DFT results

Formula & Case & Functional & Remark & Quadrupole coupling C_Q of ¹⁷O [MHz] & Field-gradient asymmetry η \\
\hline
InGaZnO$_{4}$ with an amorphous structure & O atom (bonded to 2 In and 2 Zn; 2.55 Å from the defect) at an O vacancy (charge +2; the missing O was bonded to 3 In and 1 Zn; nearest metals In at 2.2 Å, Zn at 2.3 Å, In at 2.4 Å, In at 2.6 Å and Ga at 3.1 Å) & DFT-r2SCAN & such values missed their lab check; a learned potential made the glass & 1.95 & 0.65 \\